Simulation summary

According to PBEsol ΔSCF on r²SCAN geometries, a Mg_Si-Cu_i pair in α-quartz SiO2 (P3221, no. 154) (charge -1, atom: Cu with 4 O at 1.98 to 2.53 Å, part of the defect) (remark: such values missed their lab check, which had only other elements) has a Cu 2p BE shift referenced to the Cu_i defect with charge +1 of -2.64 eV.